DFT results

At the GGA-PBEsol level, Au4Zn4Ge (space group I4/mmm) shows a lowest optical phonon at the zone centre (negative if imaginary) of -29.30 cm⁻¹.

According to HSE06, Ta2Al3Ti2 (space group R-3m) has a lowest optical phonon at the zone centre (negative if imaginary) of 113.8 cm⁻¹.

According to GGA-PBEsol, Sc4Li3Zn (space group P4/mmm) has a lowest optical phonon at the zone centre (negative if imaginary) of 76.02 cm⁻¹.

At the LDA level, Ga2AlAs3 (space group I-4m2) (+2.4% equibiaxial strain in (001)) shows a lowest optical phonon at the zone centre (negative if imaginary) of 75.75 cm⁻¹.

At the GGA-PBEsol level, Ta5Mn4Ni (space group P4/mmm) shows a lowest optical phonon at the zone centre (negative if imaginary) of 48.65 cm⁻¹.

At the PET-MAD-S 1.6+D3(BJ) (machine-learned potential) level, C7H9N (space group C2/c) (at 3 GPa) shows a lowest optical phonon at the zone centre (negative if imaginary) of 46.84 cm⁻¹.

At the GGA-PBEsol level, Sr2Rh2GeSi (space group P4mm) shows a lowest optical phonon at the zone centre (negative if imaginary) of 96.50 cm⁻¹.

According to PET-MAD-S 1.6 (machine-learned potential), MgGa2HfN4 (space group P2/m) has a lowest optical phonon at the zone centre (negative if imaginary) of 84.28 cm⁻¹.